Simulation summary

We ran transition-state theory on rev-vdW-DF2//r²SCAN+rVV10 on tricarbonyl(1,3-cyclohexadiene)ruthenium adsorbed on a full inhibitor layer of butanethiol (bound by BuSH → C4H9S* + ½ H2; 6.1 per nm²), less one molecule per cell, on pristine Cu(111) (at a gas pressure of 10 Pa, in a 1.48 nm² simulation cell) (remark: not checked against measurements; with estimated vibrations) and found that its log10 of the equilibrium fractional coverage by the intact molecule, ignoring reactions (250 °C) is -10.2.
When the reaction [C2H6N]* + Ru(tmm)(CO)3 → [C2H6N]Ru(tmm)(CO)2* + CO (Ru(tmm)(CO)3 = tricarbonyl(trimethylenemethane)ruthenium) at a full inhibitor layer of (dimethylamino)trimethylsilane (bound by SiMe3(NMe2) → SiC3H9* + C2H6N*; 0.8 per nm²) on bare amorphous HfO2 surface (at a gas pressure of 10 Pa, in a 1.19 nm² simulation cell) is calculated with transition-state theory on ωB97M-V//r²SCAN+rVV10 (remark: not checked against measurements; an unconfirmed saddle; one patch of a glass that a learned potential made; with estimated vibrations), the log10 of the net rate per site in s⁻¹, ignoring competing reactions (150 °C) is -14.6, the log10 of the net rate per site in s⁻¹, ignoring competing reactions (250 °C) is -11.9 and the log10 of the net rate per site in s⁻¹, ignoring competing reactions (350 °C) is -10.1.